Calculations on BeMg$_3$STe$_3$ in R3m with DFT-PBEsol yield a lowest zone-center optical phonon frequency (negative if imaginary) of 56.61 1/cm, an ε$_∞$ (isotropic average) of 5.911 and a n$_{avg}$ (long-wavelength limit, mean over directions) of 2.431.
Calculations on YRuIrSi2 in I-4m2 with r2SCAN+SOC yield a mean atomic volume of 16 Å³ per atom.